* amorphous In-Ga-Zn oxide (In:Ga:Zn = 5:1:6), hydroxyl's O at interstitial H (charge +1): r2SCAN meta-GGA (remark: such values missed their lab check; a learned potential made the glass; some sites aren't minima in HSE06; some sites include a lasting rearrangement of the glass) 8-site mean of the magnitude of C_Q = eQV_zz/h for O-17 bound to 1 In and 2 Zn 4.91 MHz
* polar orthorhombic (Pca21) ZrO2 with N on 3.12% of the anion sites and compensating vacancies on 1.56% of the O sites, (111) film at +2% biaxial strain, Zr32O61N2 cell, uniform polarization reversal with the polar and spacer layers swapping roles: r2SCAN meta-GGA (remark: not checked against measurements) transition-state energy for polarization switching, relative to the initial polar state 34.5 meV per formula unit, ΔE between final and initial polarization states, E_final − E_initial, with dopants kept on their original sites 25.2 meV per formula unit, half the switched polarization along c 42.6 μC cm⁻²
* the reaction ZrF4* + AlCl3* → AlCl3F* + ZrF3* on Al-terminated D023-ZrAl3(110): r2SCAN+rVV10//rev-vdW-DF2 (remark: this method puts whole depositions too far uphill) ΔEr (each adsorbed species calculated separately) 0.94 eV
* C atom adsorbed on Ir(211) at a CHC precoverage of 3.7 nm⁻², supercell area of 1.09 nm²: optB88-vdW//rev-vdW-DF2 (remark: the same calculation in rev-vdW-DF2 missed its lab check on clean surfaces; the search may have missed a lower arrangement of the layer) formation energy (reference species: CH4(g), H2(g)) 1.79 eV, ΔE_ads relative to the clean surface (positive = weaker adsorption) 0.47 eV
* amorphous In-Ga-Zn-O (In:Ga:Zn = 2:1:3), O atom (neighbours In at 2.05 Å (which has 5 O), Zn at 2.16 Å (5 O), In at 2.28 Å (6 O), In at 2.29 Å (6 O)), non-defective cell, melt-quench realization 6: r2SCAN meta-GGA (remark: not checked against measurements; a learned potential made the glass) initial-state contribution to the O 1s binding energy shift from the average over O atoms in the defect-free film -0.33 eV
* monoclinic ZrO2, N-Ga pair (N_{O}–Ga_{Zr}), charge -1, spin 1/2, on the O site with 3 Zr at a mean 2.09 Å, about C1 symmetry, nucleus: O with 1 Ga at 1.93 Å and 2 Zr at 2.01 to 2.13 Å, 2.82 Å from the atom with the most spin: PBEsol on HSE06 geometries (remark: this charge is never the stable one) ¹⁷O A_iso -3.37 MHz, anisotropic ¹⁷O hyperfine coupling constant b (A∥ = a + 2b) -2.81 MHz, quadrupolar coupling constant χ of oxygen-17 -1.83 MHz, integrated spin magnetization in the atom's Voronoi volume 0.016 electrons
* ZrO2 + 6.25 at.% La (cation basis), orthorhombic Pbca, antipolar, with 1.56% of O sites empty to balance the dopant charge, in-plane cell vectors of the polar phase's (001) plane scaled by +2% biaxial strain, own orientation of lowest energy, one special quasi-random Zr30La2O63 cell: r2SCAN+rVV10 (remark: not checked against measurements) pseudocubic short-axis length 4.985 Å, intermediate pseudo-cubic cell parameter 5.188 Å, longest pseudocubic lattice constant 5.406 Å
* bare Ag(111) surface, ordered monolayer of the phosphonic acid C6H2F5O3P (R-PO(OH)2 → RPO3H* + ½ H2, R = pentafluorophenyl), 2.78 molecules/nm², 1 per cell: BEEF-vdW on rev-vdW-DF2 geometries (remark: not checked against measurements) energy change per molecule on reaction of the gas with the uncoated surface (negative if energy is released) -1.08 eV, work function of the bare surface 4.65 eV
* dissociation of adsorbed Pt(cyclo[C(CH2)CHCHCHCH]) into Pt* and cyclo[C(CH2)CHCHCHCH]* on Pt(111): harmonic transition-state theory on rev-vdW-DF2 (remark: this method missed its lab check on barriers; an adsorbate's ring lies on the surface, and has nearly left its metal) log10(k1/s⁻¹), forward step, T = 200 °C 8.4, log10(k1/s⁻¹), forward step, T = 300 °C 9.1, log10(k1/s⁻¹), forward step, T = 400 °C 9.6
* Si(100)-(2×1), with one H on each dimer atom, etch step (*Si)2(*SiH)Si(OCH3) + HCl(g) → (*Si)2SiCl(OCH3) + *SiH2 (HCl breaking the Si-Si dimer bond), 1.18 nm² cell: HSE06-D3(BJ)//r2SCAN+rVV10 with a ωB97M-V cluster correction (remark: not checked against measurements) E_ads = E(surface + reactant) − E(surface) − E(reactant) -0.32 eV, E(product) − E(separated reactants) -1.12 eV
* AlHCl* → AlCl* + H* on the Al-terminated NiAl(100) surface: rev-vdW-DF2 (remark: this method puts whole depositions too far uphill) ΔEr (each adsorbed species calculated separately) -0.30 eV
* amorphous-phase Ga2O3, one Ar atom, lowest-energy interstitial site of one cell, centre 2.62 Å from the nearest pristine host atom, shortest contact with the host Ar···O 2.85 Å: PBE0-D3(BJ) on r2SCAN+rVV10 geometries (remark: not checked against measurements; a learned potential made the glass) insertion energy (from the gas phase, negative when bound) 0.31 eV
* clean Ru(0001) surface, surface Ru atom (bonded to 9 Ru, and to 2 C of the adsorbate; 0.1 Å above the adsorbate-free surface's top heavy atom) beside reacted Ru(EtCp)2 (rearranged), adsorption density 0.99 nm⁻²: r2SCAN+rVV10 (remark: other products may be lower) length of the shortest ruthenium–ruthenium bond 2.61 Å, largest bond length d(Ru–Ru) 2.78 Å, d_min(Ru_surf–C_ads) 2.26 Å, longest Ru–C(ads) bond length 2.30 Å
* amorphous In-Ga oxide (In:Ga = 3:1), O atom (bonded to 2 In and 1 Ga; 2.73 Å from the defect) at an O vacancy (charge +2; the missing O was bonded to 3 In; nearest metals In at 2.5 Å, In at 2.6 Å, In at 2.9 Å, Ga at 3.1 Å and In at 3.2 Å): LAK on r2SCAN geometries (remark: such values missed their lab check; a learned potential made the glass; includes a lasting rearrangement of the glass) ¹⁷O C_Q 5.59 MHz
* an O vacancy with added F near the interface of Al2O3 on cation-terminated In0.5Ga0.5As(001), 0.1 Å into the In0.5Ga0.5As from interface 1, the upper cation-terminated (001) face of In0.5Ga0.5As against Al2O3: HSE06 hybrid DFT (remark: one site in one model; includes a wider rearrangement of the stack; not checked against measurements) binding energy Eb referenced to an isolated F atom, positive for a bound state, with the defect charge unchanged at +1 5.18 eV, binding energy Eb referenced to an isolated F atom, positive for a bound state, with the defect charge unchanged at 0 3.61 eV, binding energy Eb referenced to an isolated F atom, positive for a bound state, with the defect charge unchanged at -1 5.63 eV, energy gain upon attaching an isolated fluorine atom with the electron chemical potential at the VBM of In0.5Ga0.5As 4.85 eV, Eb vs. free F atom (EF = Ev + Eg/2 in In0.5Ga0.5As, > 0 if bound) 4.59 eV, F binding energy relative to the gas-phase atom (positive when bound, electron chemical potential at the In0.5Ga0.5As CBM) 4.33 eV
* HfZrO4 (space group Pc), interstitial N, net spin 0 μB at charge +5 and 1 μB at charge +4, in a metastable form at charge +4: r2SCAN meta-GGA (remark: a lower electronic state was found; one charge is never the lowest (negative U); an unsure charge correction; one vibration describes it poorly; one charge would lose its carrier to a band; a lower structure may be missing; from an extrapolated curve; such barriers missed their lab check, and real ones can be far lower) classical activation energy for electron capture at charge +5, from the CC diagram 0.00 eV
* α-cristobalite SiO2(101) with single silanols (one OH per surface Si) at 4.9 per nm², reaction O-Cu(dmap)* + HCOOH → O-Cu(O2CH)* + Hdmap (co-reactant's ligand exchange; following O-H* + Cu(dmap)2 → O-Cu(dmap)* + Hdmap; the grafted Cu is bonded to one O and one OH of the surface; dmap = 1-dimethylamino-2-propoxo), 1.63 nm² supercell: r2SCAN+rVV10 (remark: the reference surface relaxed to a lower form) zero-point vibrational energy (ZPVE) correction to the barrier height, measured from the adsorbed state -0.02 eV, ΔE_ZPE of the TS with respect to the separated reactants -0.02 eV, zero-point energy correction to the adsorption energy before reaction 0.00 eV
* rhombohedral BaTiO3, interstitial Ru atom (Ru_{i}), growth conditions chosen to minimise the dopant's formation energy, Ru chemical potential 0 eV referenced to the element: r2SCAN with HSE06 band edges (remark: a lower state may be missing; an unsure finite-size correction; not checked against measurements) formation energy E_f of the defect with charge +5 for a Fermi level at the top of the valence band -3.16 eV
* NiSi2 (space group Fm-3m), Sn on Si's site: RPBE on r2SCAN geometries (remark: not checked against measurements) defect formation energy of dissolved Sn, chemical potentials fixed by bulk Sn and bulk Si 1.18 eV
* Ge (space group Fd-3m, no. 227), cleavage along a (111) plane doped with P at Ge sites, P areal density 1.79 nm⁻², i.e. 1 per 4 in-plane primitive cells, uncharged cell, interlayer spacing 2.46 Å at the cut: HSE06 on r2SCAN geometries (remark: not checked against measurements; less certain, as the guest may lift the face's reconstruction) segregation energy per P atom from the bulk to the relaxed fracture surface (negative for an embrittler) -1.58 eV, relative shift of the relaxed separation work from the pure-crystal value -19.1 %, relaxed cleavage energy (sum over both faces) 1.923 J/m²
* monoclinic HfO2 (space group P21/c, no. 14), F-Ba pair (F_{O}–Ba_{Hf}), lowest formation energy configuration for each q: HSE06 hybrid DFT (remark: not checked against measurements) formation energy change ΔE_form at the VBM for defect charge -3 and a -1.5% hydrostatic change in cell volume 414 meV, formation energy change ΔE_form at the VBM for defect charge -3 and a +1.5% hydrostatic change in cell volume -363 meV, strain-induced shift in formation energy under -2% in-plane biaxial strain on (001), q = -3, EF = E_VBM 791 meV, strain-induced shift in formation energy for charge state q = -3 with EF at the valence band maximum, uniaxial stress along [100], ε = -1% 162 meV, strain-induced shift in formation energy for charge state q = -3 with EF at the valence band maximum, uniaxial stress along [100], ε = +1% -170 meV
* BiSbTe3 (space group P2/m, no. 10), substitutional P impurity at the Sb site (P_{Sb}), chemically ordered alloy: DD-RSH-CAM distance between P and its nearest neighbor Te in the 0 charge state 2.55 Å, distance of the P atom from the lattice site, charge 0 0.26 Å
* amorphous In-Ga-Zn-O (In:Ga:Zn = 10:1:1), O atom (bonded to 2 In and 1 Ga; 3.85 Å from the defect) at an O vacancy (charge 0; the missing O was bonded to 4 In; nearest metals In at 1.8 Å, In at 2.0 Å, In at 2.4 Å, In at 2.7 Å and In at 3.9 Å): LAK on r2SCAN geometries (remark: such values missed their lab check; a learned potential made the glass) ¹⁷O C_Q 5.19 MHz
* C-type Y2O3, substitutional Zr impurity at the Y site (Zr_{Y}), charge -1, on the Y site with 6 O at 2.25 to 2.33 Å, atom: O with 3 Y at 2.19 to 2.28 Å and 1 Zr at 2.74 Å, 2.7 Å from the defect: r2SCAN ΔSCF (remark: such values missed their lab check) O 1s BE shift vs. pristine crystal -0.77 eV, O 1s BE shift due to initial-state effects, relative to the perfect lattice -0.59 eV, final-state contribution to the O 1s core-level shift relative to the perfect crystal -0.18 eV